Compound; Space group; System; Method; Result
BaCdO₂; P4/mmm; -; DFT (LDA); B_0 104 GPa
NbNi; Pmma; -; TM; "density of states N(E) averaged over approximately E_F ± 0.2 eV 1.115 states/eV per atom; avg. Fermi velocity v_F 2.919 10⁵ m/s"
Au₂P₄Pb₃Zn₂; P-3m1; +3.6% shear, axes [11-20] and [0001]; hybrid DFT (HSE06); density of states N(E) averaged over approximately E_F ± 0.4 eV 0.145 states/eV per atom
GaI₄In₂Na; P2/m; -; DFT-PBEsol; θ_D from elastic constants 129.9 K